Formula & Symmetry & Theory & Remark & Energy of mixing from Ba3Sc2S6 and Sr3Sc2S6 in the Fmmm structure [meV/atom] \\
\hline
Sc$_{2}$Sr$_{2}$BaS$_{6}$ & I4mm & DFT-PBEsol & doubtful: the cell and its end members may not have kept one structure & -4.724 \\